Calculated properties

PbZnSe2 [P3m1], at 2 GPa by r2SCAN -> unit cell dimension a 4.014 Å, lattice constant c 8.139 Å, mass per unit volume 6.296 g/cm³, average nearest-neighbor distance ⟨dNN⟩ 2.545 Å